crystal & case & functional & remark & result \\
\hline
amorphous SiO2 with 4.1 OH/nm² & reaction Mo(CO)6 → Mo(CO)5* + CO at a full inhibitor layer of butyltrihydroxysilane (bound by Si(nBu)(OH)3 + H* → SiC4H11O2* + H2O; 2.8 per nm²), less one molecule per cell,, 1.45 nm² cell, gas at 10 Pa & transition-state theory on r²SCAN+rVV10 & not checked against measurements; an unconfirmed saddle; one patch of a glass that a learned potential made; the separated products may be too high; the slab has a lower form; with estimated vibrations & log10 of the site-normalised net rate (s⁻¹) at 150 °C, parallel reactions not considered -8.0; log10 of the site-normalised net rate (s⁻¹) at 250 °C, parallel reactions not considered -6.6; log10 of the site-normalised net rate (s⁻¹) at 350 °C, parallel reactions not considered -5.7 \\
aqueous-phase rupture of the Sn–O linkage by NH3 in a tin-oxo photoresist modeled as the cluster Sn(CH3)(OH)2-OSn(OH)2CH3 & 3 further explicit waters, etchant at 1 mol/L, a path on which the metal first binds the new group & LC-ωPBE-D3(BJ)/SMD//B3LYP-D4 & this method missed its lab check; includes the metal's uptake of water; the metal may hold too few waters; forms with a further bridge, which can be much lower, were left out & G(reactant complex) − G(separated reactants) at 25 °C 4.8 kJ mol⁻¹; ΔG of TS1 for Sn-N bond formation at 25 °C with respect to the separate reactants 20.8 kJ mol⁻¹; G(first intermediate) − G(separated reactants) at 25 °C (intermediate with the bond intact and a new non-water group on the metal) -9.1 kJ mol⁻¹; Gibbs free energy change from the isolated reactants to the second transition state (involving 2 H transfers) at 25 °C 11.6 kJ mol⁻¹; ΔG(separated reactants → Int2) at 25 °C, with the bond still intact and a new ligand other than water on the metal -30.7 kJ mol⁻¹; Gibbs free energy of TS3 (Sn-O bond cleavage) relative to the separated reactants at 25 °C -4.2 kJ mol⁻¹ \\
amorphous Ta2O5 with 4.7 OH/nm² & band of the bend of OH bonded to two Ta (the lower in wavenumber of 2 such; one mode per cell), 1.3 nm² cell & PBEsol & such values missed their lab check in r2SCAN+rVV10; one small patch, and a learned potential made the glass & vibrational frequency in the harmonic approximation 777 cm⁻¹ \\
a-InGaZnO (In:Ga:Zn = 2:1:3) & O atom (bonded to 1 Ga and 2 Zn at 1.84 to 2.09 Å), defect-free, quenched sample 2 & LAK on r²SCAN geometries & such values missed their lab check; a learned potential made the glass & NQCC C_Q for ¹⁷O -3.31 MHz \\
clean (001) surface of monoclinic HfO2 & ordered monolayer of the thiol C11H24S (R-SH → RS* + H*, R = undecyl, H* on a surface anion), 3.79 molecules per nm², 1 per cell & rev-vdW-DF2 & this kind of calculation missed its lab check; such changes were mostly too negative & work function shift ΔΦ on coating (vacuum-level step, excluding band bending) -1.29 eV \\
Pt single atom on pristine InSe monolayer, free-standing & - & r²SCAN+rVV10 & not checked against measurements; a trap on the path costs more to leave & Eb for penetration through the sheet, from the landing site 0.69 eV \\
the gas-phase dissociation HfF(NH3) → HfF + NH3 & - & B2GP-PLYP-D3(BJ)//ωB97X-D3(BJ) & not checked against measurements & BDE(0 K) 0.96 eV \\
InGaZnO4 (amorphous, low density, 5.24 g/cm³) & Zn atom (bonded to 4 O at 1.96 to 2.08 Å), defect-free, quenched sample 8 & HSE06 on r²SCAN geometries & such values missed their lab check; a learned potential made the glass & ⁶⁷Zn quadrupole coupling constant (C_Q) 23.7 MHz \\
ZnO (zinc(II) oxide) & V_Zn-V_O complex, charge +2, spin 1, about Cs symmetry, nucleus: Zn with 4 O at 1.93 to 2.00 Å, 2.0 Å from the atom with the most spin, mean of 2 alike & HSE06 & the isotropic part lacks core polarization & isotropic part of the zinc-67 hyperfine coupling -9.79 MHz; ⁶⁷Zn dipolar hyperfine coupling T (A∥ = a_iso + 2T) -0.94 MHz \\
amorphous In-Ga-O with In:Ga = 1:1 & O atom (bonded to 3 Ga; 3.42 Å from the defect) at an O vacancy holding two H (charge +2; as one H on metal and a hydroxyl; the missing O was bonded to 1 In and 2 Ga; nearest metals Ga at 1.6 Å, In at 2.1 Å, Ga at 2.7 Å, Ga at 3.0 Å and In at 3.2 Å) & r²SCAN & such values missed their lab check; a learned potential made the glass & NQCC C_Q for ¹⁷O 5.37 MHz; asymmetry parameter of the nuclear quadrupole interaction 0.47 \\
4-atom molybdenum cluster supported on hydroxylated α-Al2O3(0001) bearing 15.3 bridging OH per square nanometre & lowest form found, unreacted with the surface & HSE06+D3(BJ)//r²SCAN+rVV10 & the same calculation in r2SCAN+rVV10 missed its lab check; rests on an intact structure that is metastable against reacting with the surface & −E_form per atom of the adsorbed cluster, relative to isolated adatoms (positive = stable) 1.62 eV \\
InP (indium(III) phosphide) & point defect V_In, net spin 1 μB at charge -2 and 0 μB at charge -3 & r²SCAN & from an extrapolated curve; such barriers missed their lab check, and real ones can be far lower & ΔEb for e⁻ capture (Marcus), initial charge state -2 0.01 eV; non-radiative hole-capture barrier by Marcus theory, starting from charge state -3 0.23 eV \\